Calculations on the half-cell reaction [TiCl(OH)4(H2O)]⁻(aq) + H⁺(aq) + e⁻ ⇌ [TiCl(OH)3(H2O)2]⁻(aq) with ωB97M-V/SMD//B3LYP-D4 with 12 explicit outer waters (remark: the method's mean absolute error on like measurements is 0.19 V) yield an E°_red (vs. SHE) of 0.03 V. Calculations on the [Ni(NH3)5(H2O)]³⁺/[Ni(NH3)5(H2O)]²⁺ redox couple in water with ωB97M-V/SMD//B3LYP-D4 with no outer waters and a literature proton hydration energy (remark: this method missed its lab check; the method's mean absolute error on like measurements is 0.49 V) yield an E°_red (vs. SHE) of 1.96 V. With LC-ωPBE-D3(BJ)/SMD//B3LYP-D4 with no outer waters, we obtain for the aqueous half-reaction [TiF3(OH)(H2O)2] + H⁺ + e⁻ ⇌ [TiF3(H2O)3] (remark: the same calculation in ωB97M-V/SMD missed its lab check; the method's mean absolute error on like measurements is 0.44 V) an E°_red (vs. SHE) of 0.01 V. With ωB97M-V/SMD//B3LYP-D4 with no outer waters and a literature proton hydration energy, we obtain for the aqueous half-reaction [Ni(NH3)3(H2O)3]³⁺ + e⁻ ⇌ [Ni(NH3)3(H2O)3]²⁺ (remark: this method missed its lab check; the method's mean absolute error on like measurements is 0.49 V) an E°_red (vs. SHE) of 2.56 V.